First-principles data

DFT (PBEsol) gives interstitial Co in 3C-SiC (space group F-43m) (in the lowest form on its migration path) (remark: not checked against measurements) a relaxation volume (charge +1, Fermi level at the valence band top) of 8.9 Å³ and a relaxation volume (charge +1, Fermi level at the conduction band bottom) of 8.3 Å³.